First-principles data

SiO2(101) (α-cristobalite, 4.9 single silanols/nm²), band of the symmetric C-H stretch of CH3 bonded to N (2 modes per cell) at the reacting site after the step O-SiMe3* + Sn(NMe2)4 → O-Sn(NMe2)3* + SiMe3(NMe2) (earlier: SiMe3(NMe2) binds at O-H and loses NMe2 as HNMe2), simulation cell of 1.6 nm²
functional: PBEsol
remark: not checked against measurements; the product may have lower forms
absolute IR intensity A per cell (E-field perpendicular to the surface): 33 km/mol